{"compound": "MgZn2BN3", "space_group": "P63mc", "method": "r2SCAN+rVV10", "cell volume per atom [A^3/atom]": 11.8}
{"compound": "LiNiSb", "space_group": "P6₃/mmc", "method": "r2SCAN meta-GGA", "cell volume per atom [A^3/atom]": 17.4}
{"compound": "silver hexacyanoiridate", "space_group": "Im3̄m", "method": "TASK", "excess of the minimum direct energy gap over E_g (DFT, TASK functional) [eV]": 0.04}
{"compound": "AlSi₃As", "space_group": "Cc", "method": "HSE06 hybrid DFT", "computed E_g (direct) [eV]": 1.70}